DFT results

Task: estimate the r²SCAN+rVV10 result for the (211) surface of Ta2Si [I4/mcm].
Answer: vacuum work function 4.47 eV

Q: What does r2SCAN meta-GGA give for Al₄SiO₄ [Cmc2₁, #36]?
A: The ΔHf is -2.26 eV/atom.

Q: What does r2SCAN meta-GGA give for ilmenite-type lithium metatantalate?
A: The r2SCAN high-frequency relative permittivity is 3.87.
In the lab, LiTaO3 (R3c) shows an electronic permittivity of 4.75 (single crystal, at 500 nm, along c, square of index near 500 nm, not long-wavelength limit).

Q: What does r²SCAN+rVV10 give for the (001) surface of BaZrN2 [P4/nmm]?
A: The E_vac − E_VBM is 2.31 eV.